* HF2⁻ attack on a Si(OSiH3)F2-OSiH3 cluster representing SiO2 with Si–O bond rupture in aqueous medium, 1 M etchant, 3 more waters treated explicitly, associative channel: ωB97M-V/C-PCM//B3LYP-D4 (remark: this method missed its lab check) Gibbs free energy change from the separated reactants to the product complex at 25 °C -9.9 kJ mol⁻¹
* the aqueous cleavage of the Si-N bond of Si(NH2)(OH)2-NH2 (a cluster model of silicon nitride) by H3PO4, 3 further explicit waters, etchant at 1 mol/L, associative path: r²SCAN-D4/SMD//B3LYP-D4 (remark: this method missed its lab check) Gibbs free energy change from the separated reactants to the product complex at 25 °C -113.1 kJ mol⁻¹
* H3PO4-assisted Si-O hydrolysis step in aqueous etching of SiO2 (modeled by the SiF3-OSi(OH)3 cluster), 1 M etchant, 3 more waters treated explicitly, associative channel: ωB97M-V/C-PCM//B3LYP-D4 (remark: this method missed its lab check) Gibbs free energy change from the separated reactants to the product complex at 25 °C 22.0 kJ mol⁻¹
* the aqueous cleavage of the Ge-Si bond of Ge(SiH3)(OH)2-SiH3 (a cluster model of SiGe) by HF2⁻, 3 further explicit waters, etchant at 1 mol/L, associative path: DLPNO-CCSD(T)/CBS//B3LYP-D4 plus ωB97M-V/SMD solvation (remark: this method missed its lab check) Gibbs free energy change from the separated reactants to the product complex at 25 °C -12.6 kJ mol⁻¹